gallium(II) sulfide [R-3m, rhombohedral], +2.25% shear strain between [11-20] and [0001]; HSE06+D3; wavenumber of the lowest-lying optical phonon at the Brillouin zone centre (negative if imaginary) 74.85 cm-1
FeNiAl<sub>2</sub> [P4/mmm, tetragonal], on the lattice of FePdAl2; HSE06 hybrid DFT; wavenumber of the lowest-lying optical phonon at the Brillouin zone centre (negative if imaginary) 163.7 cm-1